{"formula": "amorphous indium gallium zinc oxide with an atomic ratio of In:Ga:Zn = 2:3:1", "case": "In atom (bonded to 5 O at 2.00 to 2.35 Å), pristine, quenched model 4", "xc": "r2SCAN meta-GGA", "remark": "such values missed their lab check, which had only other elements; a learned potential made the glass", "nuclear quadrupole interaction constant C_Q(¹¹⁵In) [MHz]": -294, "EFG asymmetry parameter η": 0.64}
{"formula": "Q³ α-cristobalite SiO2(101) surface (4.9 SiOH nm⁻²)", "case": "band of the O-H stretch of hydrogen-bonded OH bonded to Si (one mode per cell) at the reacting site after the step O-H* + Hf(MeCp)2Me(OMe) → O-Hf(MeCp)Me(OMe)* + MeCpH, cell area 1.6 nm²", "xc": "r²SCAN+rVV10", "remark": "not checked against measurements; the product may have lower forms", "out-of-plane IR intensity per cell [km/mol]": 310}